Calculated properties

DFT-r2SCAN run on Sc2Co3Al (P63/mmc, hexagonal) finished: ρ = 5.56 g/cm³, signed distance to the hull of all other phases (positive above) = -6 meV per atom, energy of cohesion = 4.67 eV per atom, total density of states (TDOS) at EF = 0.71 per eV per atom
r2SCAN+rVV10 run on LiSr7Bi3Te3 (R3) finished: ρ = 5.47 g/cm³, signed distance to the hull of all other phases (positive above) = 87 meV per atom, energy of cohesion = 3.59 eV per atom